Relaxed structures from a DFT study of an N vacancy near the interface of Si3N4 on the polar faces of Al0.25Ga0.75N

They can include metastable forms and reference structures, such as a clean host or a free molecule. Learned potentials proposed many of the starting structures, and made any amorphous part.

A periodic cell (Al20Ga55H21N145Si50, charge +1, net moment 2 μB), relaxed in r2SCAN:
291
Lattice="11.4786 0 0 -0.4415 11.4701 0 -0.3003 -0.2072 23.7841" pbc="T T T"
H 7.221 10.333 0.036
N 10.214 1.179 0.507
N 0.006 6.59 0.559
N 9.146 4.388 0.67
N 6.989 1.973 0.791
N 6.085 5.039 0.778
N 2.12 8.878 0.839
N 10.563 9.662 0.824
N 4.331 11.063 0.815
N 3.818 2.699 0.877
N 0.73 3.488 0.871
N 3.088 5.788 0.942
N 8.296 7.363 0.924
N 5.237 8.034 0.908
N 1.645 0.397 0.957
N 7.469 10.416 1.013
Ga 8.744 2.482 1.244
Ga 10.129 7.844 1.339
Al 9.253 10.953 1.318
Al 0.408 1.649 1.385
Ga 5.685 3.188 1.395
Ga 10.924 4.843 1.408
Ga 7.829 5.567 1.448
Ga 1.772 7.027 1.365
Al 0.838 10.171 1.414
Ga 6.552 0.279 1.458
Ga 3.364 0.875 1.457
Ga 2.562 4.085 1.469
Al 4.748 6.264 1.454
Ga 6.982 8.625 1.54
Ga 3.896 9.313 1.499
N 9.227 10.931 3.234
N 0.361 1.744 3.289
N 8.79 2.513 3.255
N 10.955 4.836 3.317
N 10.098 7.837 3.295
N 0.86 10.068 3.325
N 6.532 0.208 3.393
N 3.492 0.949 3.397
N 5.661 3.323 3.356
N 2.568 4.054 3.413
N 7.822 5.545 3.369
N 4.816 6.328 3.372
N 1.727 7.105 3.365
N 6.944 8.611 3.449
N 3.893 9.315 3.422
Ga 1.685 0.436 3.921
Ga 10.095 1.238 3.939
Ga 6.998 2.022 3.931
Al 3.035 5.827 3.919
Ga 10.546 9.643 3.923
Ga 3.902 2.755 3.982
Ga 0.799 3.513 3.967
Ga 9.195 4.284 3.953
Al 6.084 5.058 3.968
Ga -0.039 6.601 3.985
Ga 8.328 7.339 3.97
Al 5.214 8.076 4.008
Al 2.133 8.848 3.99
Ga 7.459 10.43 3.966
Ga 4.344 11.139 4.032
N 2.998 5.849 5.844
N 1.695 0.467 5.89
N 10.099 1.239 5.891
N 6.989 1.973 5.902
N 3.896 2.762 5.926
N 0.773 3.552 5.921
N 9.249 4.309 5.902
N 6.108 5.054 5.855
N -0.035 6.56 5.938
N 8.334 7.364 5.907
N 5.194 8.136 5.888
N 2.164 8.854 5.892
N 10.537 9.656 5.873
N 7.428 10.462 5.918
N 4.371 11.136 5.982
Al 6.551 0.226 6.508
Ga 3.455 0.976 6.545
Ga 0.388 1.747 6.548
Ga 8.765 2.511 6.503
Ga 5.668 3.274 6.523
Ga 2.568 4.059 6.513
Al 10.979 4.805 6.516
Ga 7.873 5.566 6.493
Ga 4.773 6.326 6.5
Al 1.718 7.096 6.477
Ga 10.111 7.879 6.513
Ga 6.982 8.65 6.484
Al 3.894 9.373 6.504
Ga 0.833 10.153 6.528
Ga 9.22 10.928 6.523
N 6.545 0.242 8.413
N 8.765 2.524 8.446
N 10.986 4.795 8.416
N 7.829 5.574 8.438
N 1.721 7.097 8.367
N 6.957 8.644 8.434
N 3.927 9.346 8.396
N 3.43 1.025 8.51
N 0.429 1.721 8.522
N 5.632 3.314 8.485
N 2.612 4.025 8.478
N 4.83 6.335 8.461
N 10.101 7.924 8.459
N 0.851 10.211 8.499
N 9.23 10.941 8.474
Ga 9.196 4.327 9.031
Al 6.106 5.062 9.043
Ga -0.052 6.608 8.995
Ga 8.319 7.377 9.004
Al 5.231 8.107 8.985
Ga 7.445 10.437 9.026
Ga 4.317 11.16 9.019
Al 1.729 0.473 9.144
Ga 10.101 1.264 9.089
Ga 6.986 2.031 9.056
Al 3.9 2.78 9.088
Ga 0.847 3.536 9.127
Ga 3.031 5.829 9.071
Ga 2.149 8.867 9.057
Ga 10.568 9.705 9.152
N 6.122 5.057 10.947
N -0.054 6.646 10.915
N 8.336 7.416 10.937
N 5.236 8.124 10.878
N 10.093 1.341 11.037
N 7.04 2.031 11.023
N 3.907 2.799 10.992
N 9.177 4.336 10.967
N 2.985 5.871 11.026
N 2.177 8.811 11.015
N 7.466 10.457 10.988
N 4.286 11.084 10.966
N 1.714 0.477 11.074
N 0.829 3.524 11.141
N 10.574 9.766 11.168
Ga 6.491 0.222 11.49
Ga 10.956 4.878 11.525
Ga 6.991 8.659 11.463
Al 3.923 9.305 11.493
Al 0.38 1.729 11.642
Al 8.783 2.595 11.579
Ga 5.673 3.281 11.598
Ga 7.856 5.655 11.582
Ga 4.793 6.339 11.557
Al 1.639 7.072 11.584
Ga 10.105 7.927 11.594
Ga 3.504 0.997 11.679
Ga 9.187 11.061 11.693
Ga 2.618 4.094 11.784
Ga 0.953 10.131 11.803
H 0.292 1.475 13.225
H 3.868 1.134 13.25
N 6.327 0.069 13.359
N 8.869 2.917 13.406
N 1.324 7.106 13.438
N 4.029 8.808 13.402
N 10.726 5.197 13.451
N 8.032 5.862 13.525
N 5.064 6.279 13.483
N 9.985 7.862 13.5
N 7.004 8.663 13.498
N 9.072 -0.086 13.703
N 5.636 3.241 13.687
N 2.991 4.35 13.661
N 1.577 9.795 13.701
H 4.083 9.753 13.814
H 6.608 3.508 13.885
H -0.083 4.527 13.868
Si 9.076 4.574 13.946
Si 8.409 7.497 14.049
Si 7.082 10.517 14.036
Si -0.252 6.83 14.11
Si 5.39 7.832 14.1
Si 2.357 8.276 14.115
Si 4.583 4.771 14.2
Si 5.768 1.419 14.344
H 0.489 2.623 14.266
H 9.394 10.946 14.271
Si 8.836 1.625 14.564
N 0.572 3.363 14.976
Si 2.172 3.955 15.129
Si 1.006 10.535 15.061
N 7.272 1.589 15.316
N 1.723 0.71 15.45
N 10.787 10.617 15.512
N 9.188 4.288 15.601
N 4.915 0.673 15.706
N 10.158 1.757 15.72
N 2.958 7.757 15.662
N 8.388 7.906 15.743
N 6.962 10.423 15.74
N 3.342 2.855 15.797
N 5.51 8.163 15.787
N 4.603 5.083 15.933
N -0.433 6.791 15.865
Si 10.616 3.407 15.985
Si 0 0.755 16.137
Si 3.243 1.224 16.156
H 9.082 5.074 16.231
N 1.89 5.305 16.207
Si 7.018 8.798 16.333
Si 6.631 0.376 16.387
Si 3.991 8.963 16.448
Si 3.323 6.226 16.454
N 1.523 9.874 16.628
Si 9.775 7.605 16.756
Si 4.388 3.619 16.92
Si 0.45 5.732 17.026
Si -0.157 10.128 17.125
H 6.529 2.74 17.177
N 11.032 4.179 17.436
N 5.629 2.611 17.64
H 6.709 6.15 17.668
N 2.841 1.256 17.822
N 10.405 8.901 17.773
N 0.03 0.275 17.852
N 9.318 6.442 17.928
N 7.158 8.991 18.002
N 7.124 0.424 18.065
N 3.734 6.598 18.116
H 2.456 0.403 18.2
N 3.325 3.981 18.206
N 0.541 6.683 18.494
H 8.726 1.963 18.613
Si 7.826 6.022 18.627
Si 3.673 8.241 18.645
Si 9.959 3.843 18.84
Si 7.526 10.526 18.764
N 9.671 2.15 18.94
Si 2.637 2.59 18.873
Si 5.944 1.39 18.993
N 8.224 4.415 19.119
Si 3.777 5.264 19.238
Si 10.49 6.451 19.222
Si 10.507 0.683 19.272
N 9.137 10.687 19.34
Si 6.557 8.321 19.498
N 2.222 8.571 19.542
Si 10.194 9.259 19.482
N 5.038 0.037 19.745
N 1.176 2.842 19.81
N 4.893 8.46 19.792
N 10.78 4.887 19.921
Si 1.519 7.043 19.943
N 5.296 4.728 19.99
N 3.712 2.268 20.148
N 7.393 6.948 20.067
N 2.323 5.521 20.187
N 9.862 7.744 20.153
N 6.804 9.928 20.198
N 6.419 2.416 20.313
Si 7.015 4.039 20.264
N 2.165 0.218 20.395
Si 0.926 4.453 20.478
N 0.041 9.784 20.495
Si 1.788 9.953 20.542
Si 4.959 10.004 20.641
Si 3.783 0.659 20.722
Si 4.897 3.221 20.756
Si 1.148 1.49 20.966
H -0.329 10.617 20.977
N 11.022 0.857 21.051
Si 8.656 7.378 21.316
H 0.165 8.154 21.432
N 0.636 7.249 21.496
N 3.278 10.003 21.545
Si 7.365 10.139 21.82
N 8.419 0.303 22.05
N 7.29 4.347 22
N 0.635 4.735 22.192
N 9.472 6.005 22.215
N 8.233 8.744 22.203
N 5.636 10.248 22.279
H 7.606 0.84 22.372
N 4.117 0.956 22.386
Si 9.837 1.229 22.403
N 1.66 2.255 22.433
N 10.06 2.983 22.396
N 4.516 3.622 22.364
H 5.404 6.144 22.369
Si -0.249 6.163 22.542
Si 8.903 4.372 22.674
Si 5.734 4.774 22.814
Si 3.405 2.398 22.945
Si 0.324 3.276 22.939
Si 4.133 10.86 22.867
H 1.893 8.648 23.603
H 10.208 9.429 23.584
H 7.95 7.308 23.696
H 4.961 7.87 23.671

A periodic cell (Al20Ga55H21N145Si50, charge -1), relaxed in r2SCAN:
291
Lattice="11.4786 0 0 -0.4415 11.4701 0 -0.3003 -0.2072 23.7841" pbc="T T T"
H 7.229 10.34 0.025
N 10.203 1.176 0.504
N -0.009 6.588 0.562
N 9.136 4.385 0.661
N 6.982 1.971 0.789
N 6.078 5.035 0.761
N 2.113 8.876 0.834
N 10.557 9.66 0.818
N 4.325 11.06 0.817
N 3.805 2.699 0.872
N 0.716 3.485 0.872
N 3.08 5.787 0.936
N 8.288 7.363 0.916
N 5.23 8.031 0.897
N 1.637 0.395 0.961
N 7.463 10.416 1.007
Ga 8.74 2.477 1.234
Ga 10.12 7.843 1.334
Al 9.246 10.953 1.311
Ga 6.544 0.275 1.45
Al 0.397 1.646 1.38
Ga 5.676 3.187 1.382
Ga 10.911 4.841 1.402
Ga 7.821 5.565 1.436
Al 4.744 6.26 1.439
Ga 1.762 7.025 1.356
Al 0.831 10.168 1.411
Ga 3.359 0.874 1.452
Ga 2.55 4.082 1.461
Ga 6.975 8.627 1.528
Ga 3.89 9.311 1.495
N 8.787 2.511 3.249
N 9.225 10.93 3.228
N 0.358 1.742 3.286
N 5.658 3.323 3.346
N 10.951 4.837 3.312
N 10.094 7.838 3.289
N 0.857 10.066 3.32
N 6.53 0.207 3.386
N 3.491 0.948 3.392
N 2.566 4.055 3.405
N 7.818 5.545 3.359
N 4.815 6.327 3.359
N 1.726 7.106 3.357
N 6.941 8.611 3.438
N 3.891 9.314 3.417
Ga 1.685 0.435 3.92
Ga 10.091 1.236 3.939
Ga 6.995 2.021 3.928
Ga 9.191 4.283 3.949
Al 3.034 5.827 3.915
Ga 10.543 9.644 3.924
Ga 3.901 2.755 3.979
Ga 0.797 3.513 3.963
Al 6.081 5.057 3.962
Ga -0.041 6.603 3.981
Ga 8.324 7.34 3.966
Al 5.213 8.075 4.005
Al 2.132 8.847 3.988
Ga 7.456 10.43 3.965
Ga 4.345 11.139 4.032
N 6.109 5.054 5.844
N 3.001 5.852 5.836
N 1.7 0.467 5.885
N 10.1 1.235 5.887
N 6.991 1.972 5.896
N 3.901 2.763 5.919
N 0.778 3.553 5.912
N 9.252 4.311 5.894
N -0.029 6.566 5.929
N 8.337 7.368 5.898
N 5.197 8.138 5.88
N 2.168 8.857 5.885
N 10.539 9.659 5.869
N 7.429 10.464 5.911
N 4.377 11.138 5.978
Al 6.557 0.226 6.522
Ga 0.391 1.748 6.547
Ga 8.767 2.511 6.505
Ga 5.673 3.275 6.529
Ga 2.573 4.061 6.516
Al 10.985 4.81 6.512
Ga 7.874 5.57 6.492
Ga 4.777 6.329 6.505
Al 1.724 7.101 6.479
Ga 10.114 7.883 6.52
Ga 6.984 8.654 6.494
Al 3.899 9.375 6.51
Ga 0.835 10.153 6.536
Ga 9.218 10.924 6.536
Ga 3.461 0.977 6.553
N 6.558 0.242 8.422
N 8.775 2.526 8.44
N 11.003 4.806 8.4
N 7.835 5.578 8.423
N 1.735 7.108 8.361
N 6.963 8.649 8.43
N 3.937 9.352 8.392
N 3.438 1.028 8.507
N 0.435 1.724 8.506
N 5.644 3.314 8.483
N 2.625 4.028 8.472
N 4.839 6.337 8.456
N 10.112 7.931 8.454
N 0.856 10.211 8.495
N 9.229 10.933 8.48
Ga 9.211 4.338 9.018
Ga -0.036 6.62 9.004
Ga 8.325 7.383 9.017
Al 5.242 8.112 9.004
Ga 4.327 11.163 9.044
Al 1.732 0.474 9.147
Ga 10.108 1.256 9.091
Ga 6.999 2.031 9.079
Al 3.913 2.782 9.1
Ga 0.856 3.539 9.127
Al 6.117 5.065 9.052
Ga 3.039 5.836 9.083
Ga 2.163 8.876 9.079
Ga 7.447 10.429 9.079
Ga 10.576 9.71 9.183
N 9.211 4.353 10.933
N 6.139 5.056 10.946
N -0.021 6.667 10.914
N 8.354 7.414 10.922
N 5.242 8.123 10.873
N 1.706 0.482 11.049
N 10.103 1.326 11.02
N 7.07 2.041 11.042
N 3.928 2.804 10.995
N 2.991 5.878 11.024
N 2.196 8.831 11.023
N 7.461 10.445 11.037
N 4.294 11.095 10.976
N 0.842 3.528 11.121
N 10.586 9.775 11.188
Ga 10.986 4.897 11.522
Al 3.949 9.309 11.526
Ga 6.496 0.22 11.55
Al 0.385 1.732 11.64
Al 8.832 2.613 11.555
Ga 5.691 3.285 11.617
Ga 7.88 5.654 11.59
Ga 4.805 6.343 11.575
Al 1.666 7.099 11.613
Ga 10.111 7.93 11.607
Ga 6.995 8.63 11.574
Ga 3.484 0.997 11.705
Ga 9.179 11.058 11.739
Ga 2.63 4.097 11.787
Ga 0.979 10.153 11.854
H 0.292 1.513 13.212
H 3.632 1.142 13.256
N 9.09 2.973 13.341
N 6.214 0.185 13.387
N 10.822 5.244 13.441
N 4.089 8.813 13.416
N 8.09 5.773 13.51
N 5.018 6.24 13.477
N 1.364 7.184 13.462
N 9.979 7.839 13.495
N 6.986 8.319 13.459
N 9.173 0.05 13.745
N 5.644 3.287 13.743
N 2.984 4.346 13.655
N 1.654 9.877 13.72
H 4.211 9.765 13.796
H 6.605 3.612 13.917
H 0.011 4.569 13.865
Si 9.204 4.589 13.924
Si 8.383 7.438 14.021
Si -0.214 6.878 14.117
Si 5.45 7.776 14.1
Si 4.566 4.779 14.214
Si 2.413 8.349 14.155
H 0.552 2.648 14.315
H 9.439 10.99 14.309
Si 5.815 1.537 14.436
Si 7.102 11.311 14.403
Si 9.023 1.771 14.542
N 0.597 3.442 14.964
N 7.435 1.506 15.107
Si 2.187 4.01 15.135
Si 1.105 10.591 15.131
N 1.66 0.836 15.361
N 10.859 10.59 15.546
N 9.254 4.273 15.58
N 4.813 0.729 15.672
N 3.041 7.818 15.677
N 8.428 7.874 15.726
N 6.824 10.361 15.738
N 10.246 1.794 15.771
N 3.339 2.908 15.808
N 5.531 8.051 15.814
N 4.614 5.097 15.946
N -0.406 6.803 15.871
Si 10.695 3.436 16.011
Si 3.13 1.286 16.122
Si 0.037 0.722 16.162
H 9.071 5.041 16.214
N 1.928 5.365 16.21
Si 7.036 8.727 16.261
Si 3.373 6.284 16.449
Si 4.091 8.984 16.566
N 1.631 9.892 16.623
Si 5.415 11.064 16.577
Si 9.8 7.621 16.748
Si 4.391 3.638 16.933
H 6.369 2.388 16.961
Si 0.486 5.772 17.029
Si 0.016 10.062 17.127
N 11.076 4.21 17.46
N 5.618 2.601 17.619
H 6.714 6.126 17.655
N 2.792 1.268 17.809
N 10.453 8.897 17.773
N 0.062 0.251 17.878
N 9.327 6.445 17.922
N 6.889 0.257 17.986
N 7.135 8.938 17.966
H 2.347 0.416 18.121
N 3.73 6.582 18.145
N 3.326 3.97 18.228
H 8.762 1.989 18.465
N 0.549 6.682 18.52
Si 7.833 6.019 18.61
Si 3.654 8.225 18.667
Si 7.457 10.5 18.702
Si 9.971 3.849 18.834
Si 5.9 1.352 18.944
N 9.664 2.151 18.91
Si 2.615 2.584 18.871
N 8.231 4.413 19.113
Si 10.489 0.663 19.216
Si 3.764 5.256 19.25
Si 10.486 6.461 19.219
N 9.078 10.691 19.294
Si 10.168 9.269 19.444
Si 6.531 8.298 19.476
N 2.208 8.561 19.58
N 4.981 0.016 19.77
N 1.154 2.845 19.818
N 4.873 8.424 19.835
N 10.768 4.894 19.936
N 5.292 4.706 19.997
Si 1.512 7.038 19.964
N 7.381 6.933 20.058
N 9.846 7.753 20.147
N 3.673 2.261 20.166
Si 7.004 4.008 20.227
N 2.318 5.514 20.217
N 6.776 9.906 20.176
N 6.397 2.382 20.274
N 2.133 0.207 20.42
Si 0.913 4.454 20.483
N 0.004 9.782 20.497
Si 1.756 9.942 20.558
Si 4.933 9.982 20.643
Si 3.744 0.654 20.733
Si 4.89 3.193 20.743
N 10.986 0.855 21.035
Si 1.113 1.484 20.958
H -0.364 10.616 20.974
Si 8.635 7.377 21.295
H 0.133 8.149 21.428
N 0.612 7.249 21.511
N 3.241 9.975 21.582
Si 7.342 10.126 21.79
N 7.281 4.311 21.98
N 8.398 0.288 22.05
N 0.616 4.733 22.202
N 9.449 6.003 22.217
N 8.206 8.734 22.201
N 5.62 10.242 22.278
H 7.585 0.823 22.373
N 4.092 0.943 22.398
Si 9.819 1.22 22.373
N 1.633 2.246 22.435
N 10.043 2.976 22.395
N 4.513 3.6 22.359
H 5.404 6.129 22.353
Si -0.274 6.16 22.539
Si 8.888 4.365 22.658
Si 5.731 4.756 22.789
Si 3.385 2.391 22.936
Si 0.304 3.27 22.937
Si 4.113 10.845 22.863
H 1.89 8.652 23.598
H 10.201 9.427 23.578
H 7.948 7.316 23.688
H 4.953 7.876 23.66

A periodic cell (Al20Ga55H21N145Si50, net moment 1 μB), relaxed in r2SCAN:
291
Lattice="11.4786 0 0 -0.4415 11.4701 0 -0.3003 -0.2072 23.7841" pbc="T T T"
H 7.222 10.346 0.031
N 10.212 1.205 0.482
N 0.043 6.623 0.544
N 9.178 4.406 0.683
N 7.003 1.984 0.781
N 3.846 2.727 0.84
N 0.759 3.522 0.84
N 6.095 5.036 0.767
N 2.134 8.904 0.833
N 10.572 9.683 0.808
N 4.325 11.098 0.813
N 1.649 0.423 0.94
N 3.107 5.812 0.939
N 8.308 7.375 0.911
N 5.248 8.051 0.905
N 7.474 10.432 1.006
Ga 8.756 2.5 1.242
Ga 10.145 7.86 1.319
Al 9.258 10.971 1.3
Ga 6.553 0.292 1.449
Ga 3.368 0.907 1.441
Al 0.414 1.681 1.354
Ga 5.702 3.196 1.395
Ga 10.957 4.872 1.397
Ga 7.843 5.578 1.437
Al 4.767 6.278 1.444
Ga 1.794 7.054 1.362
Al 0.848 10.193 1.4
Ga 2.585 4.105 1.451
Ga 6.994 8.638 1.532
Ga 3.907 9.337 1.493
N 8.795 2.519 3.249
N 9.232 10.941 3.219
N 0.363 1.758 3.267
N 10.968 4.848 3.306
N 10.106 7.846 3.279
N 0.865 10.082 3.312
N 6.535 0.216 3.385
N 3.494 0.963 3.385
N 5.668 3.327 3.352
N 2.579 4.062 3.397
N 7.828 5.552 3.357
N 4.827 6.335 3.363
N 1.737 7.117 3.36
N 6.952 8.619 3.44
N 3.9 9.326 3.417
Ga 1.686 0.449 3.91
Ga 10.101 1.244 3.931
Ga 7.004 2.024 3.931
Ga 9.204 4.292 3.941
Al 3.043 5.835 3.911
Ga 10.549 9.652 3.913
Ga 3.907 2.763 3.98
Ga 0.807 3.523 3.956
Al 6.092 5.064 3.962
Ga -0.032 6.613 3.979
Ga 8.335 7.346 3.962
Al 5.221 8.084 4.001
Al 2.138 8.859 3.982
Ga 7.464 10.437 3.96
Ga 4.346 11.15 4.027
N 6.109 5.049 5.845
N 2.997 5.849 5.834
N 1.692 0.466 5.883
N 10.097 1.232 5.882
N 6.989 1.967 5.898
N 3.895 2.758 5.924
N 0.773 3.55 5.908
N 9.249 4.306 5.888
N -0.036 6.562 5.93
N 8.334 7.361 5.895
N 5.193 8.134 5.878
N 2.161 8.855 5.882
N 10.533 9.655 5.862
N 7.427 10.459 5.909
N 4.369 11.136 5.98
Al 6.554 0.218 6.513
Ga 3.451 0.971 6.545
Ga 0.382 1.746 6.543
Ga 8.766 2.508 6.5
Ga 5.671 3.271 6.521
Ga 2.565 4.06 6.508
Al 10.976 4.804 6.509
Ga 7.874 5.563 6.491
Ga 4.774 6.323 6.498
Al 1.716 7.097 6.474
Ga 10.105 7.879 6.516
Ga 6.981 8.645 6.487
Al 3.892 9.366 6.5
Ga 0.825 10.147 6.526
Ga 9.214 10.92 6.532
N 6.546 0.22 8.417
N 8.76 2.51 8.437
N 10.977 4.784 8.401
N 7.822 5.558 8.426
N 1.713 7.094 8.361
N 6.947 8.628 8.425
N 3.919 9.329 8.387
N 3.417 1.007 8.521
N 0.412 1.71 8.514
N 5.628 3.297 8.479
N 2.602 4.014 8.468
N 4.824 6.318 8.451
N 10.088 7.917 8.454
N 0.834 10.194 8.493
N 9.216 10.92 8.482
Ga 9.188 4.316 9.035
Al 6.103 5.047 9.046
Ga -0.065 6.6 8.994
Ga 8.304 7.362 9.022
Al 5.227 8.089 9
Ga 4.321 11.13 9.005
Al 1.695 0.451 9.128
Ga 10.083 1.243 9.098
Ga 6.986 2.012 9.062
Al 3.896 2.777 9.068
Ga 0.832 3.527 9.124
Ga 3.022 5.824 9.069
Ga 2.141 8.861 9.075
Ga 7.436 10.401 9.066
Ga 10.554 9.688 9.182
N 6.112 5.021 10.94
N -0.073 6.633 10.9
N 8.315 7.383 10.932
N 5.216 8.092 10.871
N 10.073 1.305 11.039
N 7.043 1.999 11.021
N 3.898 2.775 10.984
N 9.168 4.31 10.961
N 2.963 5.851 11.011
N 2.165 8.808 11.022
N 7.442 10.405 11.026
N 4.277 11.056 10.963
N 1.677 0.448 11.071
N 0.81 3.505 11.127
N 10.556 9.749 11.197
Ga 6.497 0.183 11.513
Ga 3.472 0.964 11.468
Ga 10.938 4.872 11.53
Al 3.921 9.261 11.539
Al 0.348 1.716 11.644
Al 8.784 2.575 11.591
Ga 5.683 3.251 11.605
Ga 7.842 5.628 11.617
Ga 4.778 6.307 11.571
Al 1.618 7.065 11.585
Ga 10.067 7.899 11.615
Ga 6.961 8.599 11.59
Ga 9.146 11.03 11.741
Ga 2.587 4.089 11.777
Ga 0.936 10.089 11.882
H 0.266 1.48 13.219
N 6.162 0.126 13.348
H 3.836 1.181 13.289
N 8.927 2.911 13.41
N 1.28 7.126 13.399
N 4.045 8.752 13.404
N 10.736 5.189 13.452
N 8.032 5.763 13.545
N 5.013 6.174 13.47
N 9.92 7.817 13.505
N 6.93 8.327 13.489
N 2.964 4.296 13.641
N 9.067 0.019 13.74
N 5.533 3.123 13.656
N 1.579 9.78 13.762
H 6.511 3.237 13.946
H -0.055 4.534 13.862
H 4.13 9.659 13.88
Si 9.111 4.546 13.962
Si 5.159 1.289 14.139
Si -0.269 6.842 14.093
Si 8.327 7.433 14.061
Si 5.392 7.722 14.103
Si 4.57 4.697 14.178
Si 2.377 8.226 14.156
H 0.45 2.616 14.263
H 9.309 10.939 14.308
Si 6.992 11.226 14.405
Si 8.936 1.698 14.614
N 0.559 3.37 14.953
Si 2.161 3.9 15.092
Si 0.98 10.447 15.159
N 7.389 1.367 15.28
N 1.614 0.668 15.408
N 9.215 4.247 15.623
N 2.88 7.653 15.601
N 10.746 10.548 15.572
N 4.745 0.566 15.692
N 3.335 2.71 15.653
N 10.21 1.773 15.784
N 8.376 7.902 15.763
N 5.527 7.964 15.818
N 4.755 4.793 15.911
N -0.418 6.792 15.858
N 6.778 10.43 15.864
Si 10.668 3.417 16.029
Si 3.08 1.138 16.142
Si -0.014 0.701 16.16
H 9.075 5.034 16.247
N 1.941 5.171 16.279
Si 6.951 8.777 16.32
Si 6.481 0.577 16.546
Si 4.533 3.287 16.742
Si 4.036 7.97 16.729
Si 9.762 7.603 16.752
N 1.364 9.752 16.759
Si 3.472 5.376 17.011
Si 0.51 5.772 16.995
Si -0.261 10.089 17.186
N 5.779 2.212 17.442
N -0.389 4.205 17.461
H 6.598 2.82 17.574
H 6.803 6.074 17.681
N 2.702 1.34 17.795
N 10.298 8.892 17.849
Si 2.695 9.503 17.849
N -0.044 0.239 17.892
N 9.397 6.422 17.936
N 4.028 6.662 17.939
N 3.581 3.956 18.013
N 7.044 8.873 18.032
N 7.132 0.342 18.189
H 2.335 0.529 18.275
N 0.62 6.74 18.457
H 8.762 2.063 18.61
Si 7.925 5.997 18.633
Si 2.722 2.725 18.785
Si 7.447 10.394 18.8
Si 10.076 3.871 18.886
N 9.707 2.182 18.963
Si 5.978 1.236 19.148
N 8.339 4.413 19.17
Si 10.574 6.498 19.213
Si 10.44 0.66 19.278
N 2.09 8.847 19.407
N 9.046 10.662 19.429
Si 4.252 6.294 19.642
Si 6.508 8.161 19.557
Si 10.154 9.282 19.558
N 1.339 3.018 19.813
Si 1.594 7.247 19.842
N 5.038 -0.083 19.86
N 10.927 4.958 19.928
N 3.84 2.284 19.996
N 5.424 4.93 20.018
N 2.564 5.834 20.146
N 7.501 6.88 20.084
N 4.893 7.959 20.105
N 6.398 2.534 20.222
N 9.925 7.742 20.191
N 6.677 9.772 20.218
Si 7.108 4.1 20.307
N 2.174 0.302 20.412
Si 1.131 4.641 20.462
Si 4.883 3.405 20.613
N -0.039 9.875 20.612
Si 1.708 10.053 20.596
Si 3.805 0.728 20.686
Si 4.815 9.718 20.732
Si 1.163 1.601 20.917
N 11.027 0.95 21.015
H -0.417 10.711 21.072
Si 8.707 7.36 21.325
H 0.183 8.217 21.429
N 0.711 7.343 21.464
N 3.18 9.901 21.634
Si 7.307 10.086 21.807
N 8.399 0.28 22.038
N 7.349 4.341 22.042
N 0.774 4.815 22.18
N 9.547 6.013 22.224
N 8.234 8.725 22.2
N 4.508 3.674 22.27
N 5.576 10.148 22.318
H 7.613 0.799 22.45
N 4.126 0.964 22.355
Si 9.837 1.259 22.376
N 1.694 2.303 22.404
N 10.113 3.033 22.388
H 5.478 6.164 22.398
Si -0.164 6.224 22.509
Si 8.964 4.4 22.695
Si 5.766 4.772 22.8
Si 3.441 2.428 22.904
Si 0.382 3.345 22.9
Si 4.096 10.853 22.86
H 1.917 8.674 23.596
H 10.219 9.449 23.568
H 7.954 7.336 23.684
H 4.974 7.904 23.668
